Calculations on N vacancy in CdCON2H4Cl2 (space group P-1) (site 2i at 0.23 0.84 0.42) with r²SCAN+rVV10 with HSE06 band edges (remark: further charges may be stable) yield a number of unpaired electrons in the +1 charge state of 0.00 and a number of unpaired electrons in the 0 charge state of 1.

With HSE06 hybrid DFT, we obtain for Se_Zn in cubic ordered Cd0.125Zn0.875Se (space group F-43m) (at (x, y, z) = (0.0, 0.25, 0.25), Wyckoff 24g) (remark: further charges may be stable) a (2+/+) CTL above the VBM of 0.11 eV, a (2+/+) CTL below the CBM of 2.11 eV, a (+/0) CTL above the VBM of 0.52 eV, a (+/0) CTL below the CBM of 1.70 eV, a (0/2-) CTL above the VBM of 1.83 eV and a (0/2-) CTL below the CBM of 0.39 eV.

With r²SCAN+rVV10, we obtain for monoclinic Sc6Bi5Te(131) (space group C2/m) (Sc6Bi5Te termination above Sc6Bi5Te) an isotropic part of the surface stress tensor (positive for tension) of 1.5 N/m.

Calculations on Ni_Zn in orthorhombic Zn2GaO2N (space group Cmc2_1) with r²SCAN with HSE06 band edges (remark: further charges may be stable) yield a (+/0) CTL above the VBM of 1.18 eV and a (+/0) CTL below the CBM of 1.46 eV.

Calculations on Cu vacancy (Va_Cu) diffusion in chalcopyrite CuGaSe2 (space group I-42d) (ion charge: 1, path: the easiest) with HSE06 on a learned potential's paths yield a barrier height for migration of 0.94 eV.

Calculations on orthorhombic Sb2S3(101) (S termination above S, from the bulk band edges) with HSE06 hybrid DFT yield a CBM depth below vacuum of 4.46 eV.

Calculations on Ge_Ca in orthorhombic CaGeO3 perovskite (at the chemical potential limit most favorable to the defect) with r²SCAN with HSE06 band edges (remark: further charges may be stable) yield a formation energy ΔE_f with the Fermi level at the center of the bandgap of 1.15 eV.

With r²SCAN+U, we obtain for a randomly mixed alloy of Y0.5Pr0.5VO3 (space group Pnma) a formation enthalpy of -3.23 eV atom⁻¹.

Calculations on monoclinic ordered Hf0.5Zr0.5O2(11-1) (space group P2_1/c) (O termination above HfZrO2, from the bulk band edges) with HSE06 hybrid DFT yield a CBM depth below vacuum of 3.06 eV.

Calculations on monoclinic RbMnP2O7(001) (space group P2_1/c) (a half layer of O termination above O, Rb, P, PO, O, Mn2O6, O, PO, P, Rb, O and 2 O, from the bulk band edges) with r²SCAN+U yield a valence band maximum below the vacuum level of 7.19 eV.

With DD-RSH-CAM, we obtain for Hf_i in rhombohedral Ca2Hf7O16 (space group R-3) a (4+/3+) CTL above the VBM of 4.28 eV, a (4+/3+) CTL below the CBM of 2.83 eV, a (3+/2+) CTL above the VBM of 4.81 eV, a (3+/2+) CTL below the CBM of 2.29 eV, a (2+/0) CTL above the VBM of 5.32 eV and a (2+/0) CTL below the CBM of 1.78 eV.

With r²SCAN with HSE06 band edges, we obtain for Cd_Ag in tetragonal SrAgSF (space group P4/nmm) (at the chemical potential limit most favorable to the defect) (remark: further charges may be stable; The perfect crystal gains by a distortion that a defect or a carrier set off in another calculation, so it is probably unstable at 0 K, and these numbers are for the undistorted form) an energy of formation for net charge +1 with the electron chemical potential at the VBM of -0.54 eV.

Calculations on tetragonal MnIr5Al4(110) (space group P4/mmm) (MnIr5Al4 termination above MnIr5Al4) with r2SCAN meta-GGA yield an isotropic part of the surface stress tensor (positive for tension) of 4.2 N/m.

Calculations on the (Ti_Zr–F_i) defect complex in monoclinic ZrO2 (space group P2_1/c) with HSE06 hybrid DFT (remark: the host may rearrange around Ti_Zr–F_i(0); Ti_Zr–F_i can rearrange into a lower defect) yield a total magnetization for charge state q = 0 of 1 μB.

With r2SCAN meta-GGA, we obtain for tetragonal MgPd5As(100) (space group P4/mmm) (a half layer of MgPd2 termination above Pd3As) a Mg surface-atom displacement along the outward normal, referenced to the slab center of -0.23 Å and a Pd surface-atom displacement along the outward normal, referenced to the slab center of -0.09 Å.

Calculations on monoclinic InAl2Sb3(010) (space group Cc) (InAlSb2 termination above Al2Sb2) with r²SCAN+rVV10 yield a lowest empty surface level below the bottom of the conduction band of 0.37 eV and an isotropic part of the surface stress tensor (positive for tension) of 0.5 N/m.